Compound; Space group; Functional; Remark; Result
Y4PbGe7 (yttrium lead germanide); Cm, #8; optB88-vdW; doubtful: it includes the strain energy of another functional's geometry; energy of mixing from YGe2 and YPb2 in the Cmcm structure 66.47 meV/atom
CaSiF6 (calcium fluorosilicate); Fm-3m, #225; PBEsol; -; static dielectric constant 5